First-principles data

Task: estimate the DFT-r2SCAN result for V at the [1-100](11-21) STGB in hcp Ru (tilt axis [1-100], boundary plane (11-21)) (solute on the Ru site 1.9 Å away from the interface plane, boundary area of 0.84 nm² per solute atom) (remark: this method missed its lab check).
Answer: E_seg vs. substitutional solute in bulk Ru (E_seg < 0: segregation favored) -0.19 eV